Simulation summary

[DD-PBE0 on HSE06 geometries] m-hafnium(IV) oxide, F-La pair (F_O–La_Hf), charge +1, spin 1/2, on the O site with 3 Hf at a mean 2.08 Å, about C1 symmetry, nucleus: O with 2 Hf at 2.04 to 2.11 Å, 1 O at 2.09 Å and 1 La at 2.35 Å, with the most spin: isotropic ¹⁷O hyperfine coupling a = -54.1 MHz, axial ¹⁷O hyperfine coupling b (A∥ = a + 2b) = -79.7 MHz, quadrupole coupling eQVzz/h of ¹⁷O = -8.00 MHz, net spin on the atom (in its Voronoi cell) = 0.480 electrons
[DD-PBE0 on HSE06 geometries] α-Al2O3 (space group R-3c), Mg on Al's site next to Y on Al's site, charge +2, spin 3/2, about C1 symmetry, nucleus: O with 3 Al at 1.90 to 1.95 Å, 1 O at 2.18 Å and 1 Mg at 2.41 Å, 2.79 Å from the atom with the most spin: isotropic ¹⁷O hyperfine coupling a = -21.2 MHz, axial ¹⁷O hyperfine coupling b (A∥ = a + 2b) = -35.1 MHz, quadrupole coupling eQVzz/h of ¹⁷O = -10.6 MHz, net spin on the atom (in its Voronoi cell) = 0.656 electrons
[DD-PBE0 on HSE06 geometries] hafnium zirconate (space group Pc, monoclinic), Al-La pair (Al_Hf–La_Zr), polar orthorhombic phase, Hf and Zr in alternate (001) planes, charge -1, spin 1/2, about C1 symmetry, nucleus: O with 2 Zr at 2.05 to 2.16 Å and 1 Hf at 2.12 Å, 4.57 Å from the atom with the most spin (remark: this charge is never the stable one): isotropic ¹⁷O hyperfine coupling a = -2.23 MHz, axial ¹⁷O hyperfine coupling b (A∥ = a + 2b) = -2.94 MHz, quadrupole coupling eQVzz/h of ¹⁷O = 1.64 MHz, net spin on the atom (in its Voronoi cell) = 0.015 electrons
[PBEsol on HSE06 geometries] monoclinic ZrO2 (space group P21/c), Pt on Zr's site, charge -1, spin 1/2, about C1 symmetry, nucleus: O with 2 Zr at 1.99 to 2.07 Å and 1 Pt at 2.28 Å, 2.28 Å from the atom with the most spin (remark: this charge is never the stable one): isotropic ¹⁷O hyperfine coupling a = -104 MHz, axial ¹⁷O hyperfine coupling b (A∥ = a + 2b) = -18.8 MHz, quadrupole coupling eQVzz/h of ¹⁷O = -3.37 MHz, net spin on the atom (in its Voronoi cell) = 0.134 electrons